When the band of the Si-O stretch of O bonded to Hf and Si (one mode per cell) at the reacting site before the step O-Hf(C5H5)(OH)2* + H2O → O-Hf(OH)3* + CpH (earlier: HfCp(NMe2)3 binds at O-H and loses NMe2 as HNMe2, then H2O replaces the grafted group's NMe2 with OH, releasing HNMe2 (twice)) on α-cristobalite SiO2(101) with 4.9 single silanols per nm² (1.6 nm² cell) is calculated with DFT-PBEsol, the bond length averaged over the stretching bonds is 1.610 Å.

We ran DD-PBE0 on HSE06 geometries on Al on Ti's site next to Mg on Ti's site in rutile TiO2 in P42/mnm (charge 0, spin 1/2, about C1 symmetry, nucleus: O with 1 O at 1.33 Å, 1 Al at 1.94 Å, 1 Mg at 2.29 Å and 1 Ti at 2.63 Å, 1.33 Å from the atom with the most spin) (remark: a lower, rearranged state exists; the sign means little, as η is near 1) and found that its ¹⁷O quadrupole coupling constant is -14.8 MHz.

When a defect pair of a substitutional zinc dopant and a substitutional zinc dopant in diamond cubic Si in Fd-3m (spin-polarized, total moment 2 μB at charge state 0 and 1 μB at charge state -1) is calculated with DFT-r2SCAN (remark: the spin is unsure; a lower electronic state was found; such energies were too low in their lab check), the vertical PL energy, conduction band electron captured by the defect at q = 0 is 0.60 eV, the vertical absorption energy for exciting an electron from the defect at charge -1 to the conduction band is 0.65 eV, the vertical emission energy for radiative capture of a hole by the defect in charge state -1 is 0.12 eV and the vertical optical transition energy for hole ionization at q = 0 is 0.18 eV.

We ran r2SCAN molecular dynamics on the recoil ejection of Cl from the surface of bare m-HfO2(-111) surface with HCl added (0.8 per nm²) (outermost Cl atom with 3 Cl-Hf bonds to the surface, 6.194 eV recoil along the outward surface normal, 1.31 nm² cell, 0 K, single trajectory) and found that its outward normal displacement of Cl at t = 8.8 fs is 0.50 Å, its outward normal displacement of Cl at t = 19.3 fs is 1.06 Å, its outward normal displacement of Cl at t = 29.8 fs is 1.57 Å, its outward normal displacement of Cl at t = 40.3 fs is 2.03 Å and its outward normal displacement of Cl at t = 52.3 fs is 2.53 Å.

When vacancy-mediated migration of calcium in OsAl in Pm-3m (replacing aluminum, with an aluminum-site vacancy as its partner) is calculated with DFT-r2SCAN (remark: in the lowest pair an atom of Os has filled the Al vacancy and left its own site empty), the net atomic charge of Ca from Bader analysis, lowest-energy state is 1.17 e, the μ(Ca) in the lowest-energy state is 0 μB, the ground-state relaxation volume is 8.7 Å3, the nearest calcium-osmium separation in the lowest-energy state is 2.70 Å and the nearest calcium-aluminum separation in the lowest-energy state is 2.90 Å.

We ran DD-PBE0 on HSE06 geometries on rhodium replacing gallium in wurtzite GaN (charge 0, spin 1, about C3v symmetry, nucleus: Ga with 4 N at 1.94 to 1.95 Å, 6.39 Å from the atom with the most spin, mean of 6 alike) and found that its ⁶⁹Ga quadrupole coupling constant is 3.06 MHz and its ∫(ρ↑ − ρ↓) dV over the atom's Voronoi cell is 0.001 electrons.

When one Kr atom in HfAl2O5 in non-crystalline form (lowest-energy interstitial site of one cell, centre 0.84 Å from the nearest pristine host atom, shortest contact with the host Kr···O 2.70 Å) is calculated with rev-vdW-DF2 on r2SCAN+rVV10 geometries (remark: not checked against measurements; a learned potential made the glass; bonds of the glass change), the E(host + dissolved gas) − E(host) − E(free gas) is 1.49 eV.

We ran ωB97M-V/SMD//B3LYP-D4 on aqueous-phase scission of the gallium–nitrogen bond in GaF2(H2O)-NHGa(OH)2(H2O) (a molecular model for GaN) by HF (3 additional explicit H₂O, etchant at 1 mol L⁻¹, path starting with binding of the new group at the metal center) (remark: this method missed its lab check; includes the metal's uptake of water; the metal may hold too few waters; forms with a further bridge, which can be much lower, were left out) and found that its ΔG(separated reactants → reactant complex) at 25 °C is -14.1 kJ/mol, its G_rel of the Ga–F bond-forming, H-transfer transition state TS1 (25 °C, zero at separated reactants) is 4.6 kJ/mol, its ΔG(INT) relative to isolated reactants (bond unbroken, new metal-bound group other than H₂O, T = 25 °C) is -26.7 kJ/mol, its Gibbs free energy of TS2 (Ga–N bond cleavage with H transfer) relative to the separated reactants at 25 °C is 30.5 kJ/mol and its Gibbs free energy of the product complex relative to the separated reactants at 25 °C is -55.4 kJ/mol.

We ran DFT-PBEsol on the band of the C-H stretch of CH2 bonded to C and two Ru (the lower in wavenumber of 2 such; one mode per cell) at the reacting site after the step ZnEt2 → ZnEt* + Et* on Ru(0001) with 0.25 ML of O in hcp hollows, (2×2) (supercell cross-section 1.0 nm²) (remark: not checked against measurements; the product may have lower forms) and found that its IR intensity per cell with the field normal to the surface is 1.8 km/mol.

We ran G0W0@ωB97X-D3(BJ)//ωB97X-D3(BJ) on gaseous Ni(MeCp)(allyl) (name: (allyl)(methylcyclopentadienyl)nickel) (remark: not checked against measurements) and found that its binding energy of occupied level 13 counted down from the HOMO, degenerate levels counted once is 13.7 eV, its binding energy of occupied level 14 counted down from the HOMO, degenerate levels counted once is 14.5 eV, its binding energy of occupied level 15 counted down from the HOMO, degenerate levels counted once is 14.5 eV, its binding energy of occupied level 16 counted down from the HOMO, degenerate levels counted once is 16.2 eV, its binding energy of occupied level 17 counted down from the HOMO, degenerate levels counted once is 16.6 eV and its binding energy of occupied level 18 counted down from the HOMO, degenerate levels counted once is 17.4 eV.

We ran r2SCAN ΔSCF on r2SCAN+rVV10 geometries on an N atom (bonded to 2 C and Hf; accepting an H bond from O; one of 3 alike) of intact adsorbed Hf(NMe2)4 on hydroxyl-covered MgO(111) bearing 13.1 bridge-bonded OH per nm² (adsorption density 1.09 nm⁻²) (remark: its lab check passed, but had no case like this) and found that its N 1s core-level binding energy (CLBE, from the surface's pre-adsorption vacuum level, aligned to one measured peak) is 401.12 eV.

We ran DFT-HSE06 on Hf on Si's site near the interface of monoclinic HfO2(001) on amorphous SiO2 (a-SiO2 side, 1.6 Å from interface 2, site with 4 O nearest neighbors) (remark: one site in one model) and found that its total spin magnetisation in charge state -1 is 1 μB, its d_min of the Hf atom (bond to O, q = -1) is 1.914 Å, its IAO charge of the Hf atom, charge state -1 is 1.32 e and its peak single-atom spin from Hirshfeld population analysis, on Hf, in the -1 charge state is 0.55 μB.